compound & space group & case & method & remark & result \\
\hline
H interstitial in amorphous In-Sn-Zn-O (In:Sn:Zn = 3:1:2) & - & N = 145 atoms, sample 3 & r2SCAN + transition-state theory & a learned potential made the glass; not checked against measurements & ratio of the proton's diffusivity to the deuteron's (at 100 °C) 1.8; ratio of the proton's diffusivity to the deuteron's (at 200 °C) 1.7; ratio of the proton's diffusivity to the deuteron's (at 300 °C) 1.6; ratio of the proton's diffusivity to the deuteron's (at 400 °C) 1.5 \\
zircon (ZrSiO4) & - & La_Zr–F_O, charge -1, spin 1/2, about Cs symmetry, nucleus: O with 1 Si at 1.62 Å and 2 Zr at 2.06 to 2.35 Å, 2.35 Å from the atom with the most spin & HSE06 & this charge is never the stable one & principal ¹⁷O hyperfine value (smallest in size) -0.85 MHz; principal ¹⁷O hyperfine value (middle in size) 2.05 MHz; principal ¹⁷O hyperfine value (largest in size) 2.35 MHz; core-polarization part of the isotropic ¹⁷O hyperfine coupling 0.22 MHz \\
HZO & No. 7 & H_i–Y_Zr, polar orthorhombic phase, Hf and Zr in alternate (001) planes, charge +1, spin 1/2, about C1 symmetry, nucleus: Zr with 7 O at 2.07 to 2.20 Å and 1 H at 2.43 Å, 3.2 Å from the atom with the most spin & r2SCAN on HSE06 geometries & a lower, rearranged state exists & quadrupole coupling eQVzz/h of ⁹¹Zr 10.8 MHz; net spin on the atom (in its Voronoi cell) -0.005 electrons \\
w-aluminum nitride & - & O_i, total magnetic moment 0 μB for q = 0 and 1 μB for q = -1 & r2SCAN & one charge is never the lowest (negative U); the carrier changes its orbital on the way; one vibration describes it poorly; from an extrapolated curve; such barriers missed their lab check, and real ones can be far lower & classical capture barrier from the configuration-coordinate curves (electron capture at charge 0) 0.41 eV; Marcus capture barrier (electron capture at charge 0) 0.18 eV; Marcus capture barrier (hole capture at charge -1) 0.00 eV \\
ZnSe (F-43m) at a substitutional Na doping level of 3.4×10²⁰ cm⁻³ (Zn-site dopant fraction x = 1.56%) & - & periodic charge-neutral doping, pristine r2SCAN lattice constants, SOC not included & r2SCAN & not checked against measurements & band velocity relative to the undoped band's (corrected for the array's band folding, at the Fermi surface) 0.86; spectral weight kept by the unfolded band (at the Fermi surface) 83 %; share of the band on Na (at the Fermi surface) 0.2 %; share of the band on the replaced atom before doping (at the Fermi surface) 0.3 % \\
Co/Si-terminated CoSi(100) with N in a subsurface interstitial position & - & nitrogen overlayer of 5.1 atoms/nm² (4 per cell), most loosely bound atom at its most stable interstitial site 2.15–4.3 Å deep, others left adsorbed & rev-vdW-DF2 & this method missed its lab check on pure metals; reference state: metastable, as a structure with two adatoms bonded lies lower & energy relative to N on the surface 1.90 eV \\
gas-phase dissociative electron attachment e⁻ + AsMe2(SiMe3) → AsMe2⁻ + SiMe3 & - & - & CCSD(T)//ωB97X-D3(BJ) & not checked against measurements & thermochemical threshold energy at 0 K 2.14 eV \\
hydroxylated anatase TiO2(001), with 4.7 terminal OH per nm² & - & etch step *Ti + *OH + HI(g) → *Ti-I + H2O(g) (HI turning OH into H2O), 1.28 nm² cell & HSE06-D3(BJ)//r2SCAN+rVV10 & not checked against measurements; a better way to the gas may need less & desorption energy of the gaseous product 1.83 eV \\
Zr diffusion along the Σ3 (111)[1-10] symmetric tilt grain boundary in fcc Cu & - & - & r2SCAN & this method missed its lab check & activation energy including any defect formation (along [1-10]) 1.50 eV; activation energy including any defect formation (along [11-2]) 1.50 eV; activation energy in the easiest direction minus the bulk's -0.06 eV; activation energy in the easiest direction minus the bulk's, plus the segregation energy -0.01 eV \\
the product complex of the gas-phase ligand exchange Rh(C2H4)2(acac) + SiH3N(CH3)2 → Rh(N(CH3)2)(C2H4)2 + SiH3OC(CH3)(CHC(CH3)(O)) & - & singlet; acac: acetylacetonate & PBE0-D3(BJ)//ωB97X-D3(BJ) & not checked against measurements & enthalpy at 298 K relative to the separated reactants -16.5 kJ/mol \\
adsorbed SiH2OC(CF3)(CHC(CF3)(O)) on Ir(100) & - & - & rev-vdW-DF2 & - & longest Si-H bond length within the adsorbate 1.50 Å; longest C-F bond length within the adsorbate 1.36 Å \\
bare, unpassivated (110) GaAs & - & C atom (bonded to H, 2 C and Co; one of 5 alike) of intact adsorbed CoCp(CO)2, at a coverage of 0.74/nm² & HSE06 ΔSCF on r2SCAN+rVV10 geometries & its lab check passed, but had no case like this; less sure, as electrons probably drifted into a level that the hole pulls down & core-level C 1s binding energy (from the vacuum level of the adsorbate-free surface, calibrated to one measured line) 290.57 eV \\
the reaction Co(CH3C(O)CC(CH3)O)(acac)* → Co(acac)* + CH3C(O)CC(CH3)O* on Co/Si-terminated CoSi2(110) & - & acac: acetylacetonate & RPBE//rev-vdW-DF2 & this method puts whole depositions too far uphill; the surface itself rearranges & reaction energy (each species adsorbed separately) -1.68 eV \\
clean m-ZrO2(-111) & - & surface Zr atom (bonded to 6 O, and to F of the adsorbate; 1.3 Å below the adsorbate-free surface's top heavy atom; one of 2 alike) beside intact adsorbed BF3, at a coverage of 0.75/nm² & HSE06 ΔSCF on r2SCAN+rVV10 geometries & its lab check passed, but had no case like this; less sure for a transition metal in a compound & core-level Zr 3d5/2 binding-energy shift (relative to the substrate's own line) 0.23 eV \\
the gas-phase dissociative ionization e⁻ + MgCp2(OH2) → MgCp2 + H2O⁺ + 2 e⁻ & - & - & B2GP-PLYP-D3(BJ)//ωB97X-D3(BJ) & not checked against measurements & thermochemical threshold energy at 0 K 12.70 eV \\
bare MgO(100) & - & ordered monolayer of the phosphonic acid C4H11O3P (R-PO(OH)2 → RPO3H* + H*, R = butyl, H* on a surface anion), 3.25 molecules per nm², 2 per cell & rev-vdW-DF2 & this kind of calculation missed its lab check & monolayer thickness (from the uncoated surface's top atom to the molecules', not counting H) 6.1 Å \\
V_Si(H)_2 complex in the near-interface region of Si4O5N2 on Si(001) & - & at a depth of 1.0 Å in the Si from interface 1 & r2SCAN & one site in one model; one charge is only metastable; the same calculation in HSE06 missed its lab check & transition level above valence band of Si (+2/+1) -0.61 eV; transition level above valence band of Si (-1/-2) 1.19 eV \\
CuAu-I ordered GaInAs2 & - & Pt_i, ordered alloy, lowest-energy configuration along the migration path & DD-r2SCAN & a rival form or path lies close; not checked against measurements & relaxation volume (charge 0) 19.5 Å³ \\
2H-tungsten disulfide & No. 194 & C_S–C_S, 2H polytype, at the measured lattice, charge -2, D3h symmetry, atom: the other of the defect's two C, with 1 C and 3 W as neighbours & r2SCAN & - & on-site force constant (stiffest axis, with all other atoms held) 22.8 eV/Å²; on-site force constant (middle axis, with all other atoms held) 22.4 eV/Å²; on-site force constant (softest axis, with all other atoms held) 14.3 eV/Å² \\
Al(111) (clean surface) & - & C atom (in C6O5W; bonded to O and W; one of 5 alike) of reacted W(CO)6 (split into C6O5W (on Al) and O (on Al)), at a coverage of 0.91/nm² & RPBE ΔSCF on r2SCAN+rVV10 geometries & its lab check passed, but had no case like this; other products may be lower & core-level C 1s binding energy (from the Fermi level, calibrated to one measured line) 285.86 eV \\
Si & Fd-3m & W on Si's site at the perfect 60° dislocation, Burgers vector 1/2⟨110⟩, line along ⟨110⟩, glide plane (111), core structure: glide set, with a 5/7 ring and its core atoms paired along the line, one defect per 15.4 Å of line & HSE06 on r2SCAN geometries & not checked against measurements & most stable charge state (at the core, Fermi level at mid-gap) 0.00 e; most stable charge state (in the bulk, Fermi level at mid-gap) 0.00 e; transition level above the bulk valence band (+1/0, at the core) 0.56 eV; transition level above the bulk valence band (0/-1, in the bulk) 1.11 eV \\
Si0.5Ge0.5(100) with Si–OH and Ge–H on every dimer, alternating between the two sides of the row & - & etch step (*Ge)2(*GeH)Si(OH) + HF(g) → (*Ge)2SiF(OH) + *GeH2 (HF breaking the Si-Ge dimer bond), Si center, neighbors before reaction O (1.66 Å), Ge (2.39 Å), Ge (2.39 Å) and Ge (2.46 Å), scission of the 2.46 Å bond, 1.22 nm² cell & r2SCAN+rVV10 & one random arrangement of the alloy & Si-F distance at the transition state (a bond that the reaction forms) 2.15 Å; Ge-H distance at the transition state (a bond that the reaction forms) 2.02 Å; F-H distance at the transition state (a bond that the reaction breaks) 1.02 Å; Si-Ge distance at the transition state (a bond that the reaction breaks) 3.17 Å; lower bound on the transition state's imaginary frequency 246 cm-1 \\
zirconium trialuminide & No. 221 & V_Al–C_i & LAK + defect scattering theory & not checked against measurements & residual resistivity in the dilute limit 13.4 μΩ cm per at.% \\
hydroxylated wurtzite ZnO(0001), with 5.6 bridging OH per nm² & - & etch step *Zn + *OH + HF(g) + HF(g) → *Zn-F + HF(g) + H2O(g) (HF turning OH into H2O, with a second HF as the proton's relay), 1.08 nm² cell & rev-vdW-DF2//r2SCAN+rVV10 & not checked against measurements; the polar slab has an unscreened field; the product is barely a minimum & reaction energy (from the separated reactants to the adsorbed products, before desorption) -2.28 eV; desorption energy of both gaseous products 1.91 eV \\
amorphous In-Ga-Zn oxide (In:Ga:Zn = 1:1:4) & - & O atom (neighbours Ga at 1.83 Å (which has 4 O), Zn at 1.93 Å (4 O), Zn at 1.94 Å (4 O)), defect-free, quenched sample 5, 1 eV broadening, energy scale calibrated to ZnO's measured peak & r2SCAN with half a core hole & not checked against measurements; a learned potential made the glass & peak cross-section of the O K-edge absorption (1st of 3 peaks) 1.15 Mb; peak cross-section of the O K-edge absorption (2nd of 3 peaks) 0.74 Mb; peak cross-section of the O K-edge absorption (3rd of 3 peaks) 0.52 Mb \\
HF-mediated Si–N bond cleavage in the Si(OH)3-NHSiH3 cluster model of SiN_x in water & - & no further explicit waters, etchant at 1 mol/L, associative path & r2SCAN-D4/SMD//B3LYP-D4 & this method missed its lab check; the change with temperature is unreliable; ωB97M-V's Si-N barriers are far below those from measured etch rates & log10 of the Eyring rate per bond in s⁻¹ (80 °C, 1 mol/L of etchant) 5.3 \\
shorted FeCAP made of (001)-oriented Pca21 Hf0.5Zr0.5O2 and (111)-oriented, titanium-terminated TiN electrodes & - & 8 cation planes thick, ordered alloy, rock-salt TiN strained to fit the film, abrupt single-domain model, polarization counted from cubic fluorite, with Nb in place of all the outermost cations and 1/2 O added for each outermost cation at its top interface & PBEsol on r2SCAN+rVV10 geometries & not checked against measurements & difference between the polarities in the two interfaces' mean electron barrier (polarized up minus down) 0.13 eV; energy difference between the polarities (polarized up minus down) -0.33 J/m² \\
surface-hydroxylated α-Al2O3(0001) with bridge-bonded OH at an areal density of 15.3 nm⁻² & - & band of the O-H stretch of hydrogen-bonded OH bonded to two Al (2 modes per cell) at the reacting site after the step O-SiMe3* + TiCl4 → O-TiCl3* + SiMe3Cl (earlier: SiMe3(NMe2) binds at O-H and loses NMe2 as HNMe2), in-plane cell area of 1.4 nm² & r2SCAN+rVV10 & such values missed their lab check in r2SCAN+rVV10; the product may have lower forms & harmonic wavenumber of the band's lowest mode 3729 cm-1; harmonic wavenumber of the band's highest mode 3737 cm-1; harmonic wavenumber (as seen by a field normal to the surface) 3729 cm-1; harmonic wavenumber (as seen by a field parallel to the surface) 3735 cm-1 \\
cubic Y2O3 & Ia-3 & Ca on Y's site next to Ge on Y's site, charge +1, spin 1/2, on the Y site with 6 O at a mean 2.28 Å and the Y site with 6 O at a mean 2.28 Å, about C1 symmetry, nucleus: Ca with 6 O at 2.32 to 2.60 Å, part of the defect, 2.38 Å from the atom with the most spin & DD-PBE0 on HSE06 geometries & the isotropic part lacks core polarization & isotropic ⁴³Ca hyperfine coupling a 2.73 MHz; axial ⁴³Ca hyperfine coupling b (A∥ = a + 2b) -0.11 MHz \\
hydrolytic cleavage of the Ge–O bond in a Ge(OH)3-OSiH3 cluster representing the oxide of SiGe in water & - & microsolvated with 1 extra H2O, in neat H2O, associative (via adduct) & PBE0-D3(BJ)/SMD//B3LYP-D4 & this method missed its lab check; the change with temperature is unreliable & log10 of the Eyring rate per bond in s⁻¹ (80 °C, in pure water) 0.0; log10 of the Eyring rate per bond in s⁻¹ (160 °C, in pure water) 0.7 \\
missing W atom near the interface between an amorphous HfO2 overlayer and monolayer WSe2 & - & 3.2 Å into the monolayer WSe2 from interface 1, at a site bonded to 6 Se, Fermi level at the VBM of monolayer WSe2, against bcc W & HSE06+D3(BJ) & one site in one model; the carrier is trapped on other atoms nearby; the defect moves or rebonds away from this site; a hybrid's energy for a metal is a doubtful reference; not checked against measurements & formation energy (charge +1) 4.92 eV; formation energy (charge 0) 5.68 eV \\
amorphous In-Ga-Zn oxide (In:Ga:Zn = 3:1:1) & - & O atom (bonded to 3 In and 1 Ga; 3.02 Å from the defect) at interstitial H (charge -1; as a hydroxyl; nearest metals Ga at 2.5 Å, In at 2.6 Å, In at 2.6 Å, Ga at 2.6 Å and In at 3.1 Å) & LAK on r2SCAN geometries & such values missed their lab check; a learned potential made the glass; metals trap two of the electrons, and in HSE06 such forms are almost never as stable as charge +1; the sign means little, as η is near 1 & quadrupole coupling C_Q of ¹⁷O -3.41 MHz \\